{"compound": "3C-SiC", "space_group": "F-43m", "system": "B on C's site next to B on Si's site, 3C polytype, charge +1, spin 1/2, about Cs symmetry, nucleus: C with 4 Si at 1.88 to 1.89 Å, 6.16 Å from the atom with the most spin, mean of 2 alike", "method": "PBEsol on HSE06 geometries", "remark": "probably depends on the cell's size", "carbon-13 contact hyperfine coupling [MHz]": 1.81, "¹³C anisotropic hyperfine parameter b (A∥ = a + 2b) [MHz]": 2.22, "atomic spin population (Voronoi partitioning) [electrons]": 0.020}
{"compound": "cubic diamond (C)", "system": "(S(C) + N(C)) complex, charge 0, spin 1/2, about Cs symmetry, nucleus: C with 4 C at 1.51 to 1.55 Å, 3.95 Å from the atom with the most spin", "method": "PBEsol on HSE06 geometries", "remark": "this charge is never the stable one", "carbon-13 contact hyperfine coupling [MHz]": 38.4, "¹³C anisotropic hyperfine parameter b (A∥ = a + 2b) [MHz]": 0.96, "atomic spin population (Voronoi partitioning) [electrons]": 0.013}